Computed values

We ran r²SCAN+rVV10 on the short-circuited TiN(111)/wz-Al0.67Sc0.33N(0001)/TiN(111) heterostructure with each electrode terminated by its Ti plane (8 cation planes thick, ordered alloy with zigzag chains of the rarer cation, rock-salt TiN strained to fit the film, single domain, with 1/3 F added for each outermost cation at its top interface) (remark: not checked against measurements; the electrode is strained by up to 5.6%; an interface reacted; a band edge is near the Fermi level in r2SCAN+rVV10, so carriers may spill into the film) and found that its difference between the polarities in the two interfaces' mean electron barrier (polarized up minus down) is -0.11 eV.
When the short-circuited TiN(111)/Pca2_1-ZrO2(001)/TiN(111) heterostructure with each electrode terminated by its Ti plane (8 cation planes thick, rock-salt TiN strained to fit the film, abrupt single-domain model, polarization counted from cubic fluorite, with 1 O added for each outermost cation at its top interface) is calculated with RPBE on r²SCAN+rVV10 geometries (remark: not checked against measurements), the difference between the polarities in the two interfaces' mean electron barrier (polarized up minus down) is 0.10 eV and the energy difference between the polarities (polarized up minus down) is -0.24 J/m².
We ran TASK on r²SCAN+rVV10 geometries on the short-circuited TiN(111)/Pca2_1-Hf0.5Zr0.5O2(001)/TiN(111) heterostructure with each electrode terminated by its Ti plane (8 cation planes thick, ordered alloy, rock-salt TiN strained to fit the film, abrupt single-domain model, polarization counted from cubic fluorite, with 1/2 H added for each outermost cation at its top interface) (remark: not checked against measurements) and found that its difference between the polarities in the two interfaces' mean electron barrier (polarized up minus down) is 0.63 eV.
When a short-circuited Al(001)/PbTiO3(001)/Al(001) capacitor with a tetragonal P4mm film (16 cation planes, TiO2/PbO terminated (bottom/top), fcc Al electrodes strained to the film, abrupt monodomain model) is calculated with TASK on r²SCAN+rVV10 geometries (remark: not checked against measurements; carriers spilled into the film in r2SCAN+rVV10, so barriers and fields reflect a pinned band edge, not the interface; an electrode reconstructed; sensitive to the k-mesh), the difference between the polarities in the two interfaces' mean electron barrier (polarized up minus down) is 0.19 eV.